DFT results

At the HSE06 ΔSCF on r²SCAN+rVV10 geometries level, an O atom (in C2H4O2; bonded to C, and to Si of the surface) of reacted acetic acid (turned into C3H7O2 (with CH3 from the slab, on Si)) on amorphous SiO2 with 4.1 Si-CH3 per nm² (coverage 0.69 per nm²) (remark: its lab check passed, but had no case like this; one small patch, and a learned potential made the glass; other products may be lower) shows a binding energy E_b of the oxygen 1s level with respect to the vacuum level of the surface without adsorbates (calibrated to one measured line) of 536.71 eV and an O 1s binding energy shift relative to the substrate peak of -0.57 eV.